Task: estimate the MACE-MPA-0 (machine-learned potential) result for hexagonal aluminium (Al) [#191] (remark: without LO-TO splitting).
Answer: highest-frequency Γ mode without LO–TO splitting 308 1/cm

Task: estimate the optB88-vdW result for VMoSi3Ge [Cm] (+4.5% biaxial strain in the (100) plane, other dimensions held).
Answer: density of states N(E) averaged over approximately EF ± 0.2 eV 0.402 states/eV per atom

Q: What does r2SCAN+SOC give for orthorhombic Hf₂NbN [#65]?
A: The theoretical Eg is 0.00 eV.

Q: What does MACE-MPA-0 (machine-learned potential) give for trigonal CMn₂ [#164] (cell parameters taken from CV₂)?
A: The lowest optical-branch frequency at the BZ center (negative for an imaginary mode) is 168.3 1/cm.